DFT results

compound, method, remark, formation energy with NH3(g) and H2(g) as reference states [eV]
NH adsorbed on Ru(10-15), optB88-vdW//rev-vdW-DF2, the same calculation in rev-vdW-DF2 missed its lab check, -0.66